According to rev-vdW-DF2, Sc2Si4O11 (P-1, No. 2) has a mean electron effective mass of 1.24 electron masses.
According to BEEF-vdW, Fe2Au5Si (Pbam, No. 55) (remark: not the ground state) has a density of states within about 0.4 eV of the Fermi level of 0.773 states/eV per atom, a spin polarisation near the Fermi level of -59.72 % and a largest spin moment on one atom of 2.998 μB.